Simulation summary

## intermetallic NpPtBi [F$\bar{4}$3m]
r2SCAN results
enthalpy of formation: -0.91 eV atom⁻¹

## Li$_3$C (lithium carbide) [Fm$\bar{3}$m], ISPIN = 1
PBE results
enthalpy of formation: 0.46 eV atom⁻¹

## CsAl$_3$F$_{10}$ (cesium aluminum fluoride) [Immm]
r2SCAN+rVV10 results
enthalpy of formation: -3.80 eV atom⁻¹

## scheelite-type MoEuO$_4$
PBE results
enthalpy of formation: -2.57 eV atom⁻¹